DFT results

With DD-PBE0 on HSE06 geometries, we obtain for the H-vacancy pair (H_i–Va_B) in h-boron nitride in P63/mmc (at the measured lattice, charge -1, spin 1/2, about C2v symmetry, nucleus: B with 3 N at 1.44 to 1.45 Å, 3.78 Å from the atom with the most spin, mean of 2 alike) a ¹¹B isotropic HFCC of 5.12 MHz, a dipolar hyperfine coupling T of ¹¹B (A∥ = a_iso + 2T) of 0.77 MHz, a ¹¹B nuclear quadrupole coupling eQV_zz/h of 3.71 MHz and a ∫(ρ↑ − ρ↓) dV over the atom's Voronoi cell of 0.004 electrons.